Computed values

With r2SCAN+D3(BJ), we obtain for AsTeS2 (space group P1) a formation energy of -0.1 eV per atom.